* product complex of the gas-phase ligand exchange Ta((CH3)3CN)(N(CH3)2)3 + AlH(CH3)2 → TaH((CH3)3CN)(N(CH3)2)2 + Al(N(CH3)2)(CH3)2, singlet state: ωB97X-D3(BJ) Al–N separation for the bond created by the reaction 1.94 Å, Mayer bond order of the new Al–N bond made by the reaction 0.61